First-principles data

rev-vdW-DF2 gives F atom transfer from adsorbed SiFI2 to the Si-terminated Mo5Si3(110) surface, leaving SiI2* a transition-state F–Si bond length for the bond being broken of 1.91 angstrom, a transition-state imaginary-mode wavenumber with immobile slab atoms, sign dropped of 36 cm-1, a transition-state net Bader charge of the adsorbate of -0.61 e and a zero-point vibrational energy correction to the forward reaction barrier of -0.01 eV.